Simulation summary

| formula | system | theory | remark | harmonic vibrational frequency of the O-H stretch [cm⁻¹] | O–H bond distance [Å] | Bader charge of the hydrogen atom [e] |
|---|---|---|---|---|---|---|
| interstitial hydrogen in amorphous InGaZnO4 | charge +1, H bonded to an O whose In neighbours lie at 2.05 and 2.12 Å, next O at 1.76 Å from the H | r2SCAN | a learned potential made the glass; this method's wavenumbers just missed their lab check | 3417 | 0.978 | 0.61 |